| Compound | Space group | System | Functional | Result |
|---|---|---|---|---|
| yttrium gallium oxide Y4Ga2O | I4/mmm | (103) facet | DFT-r2SCAN | work function 2.61 eV |
| Sr2Zn3As2O2 | I4/mmm | - | r2SCAN+rVV10 | calculated band gap 1.04 eV |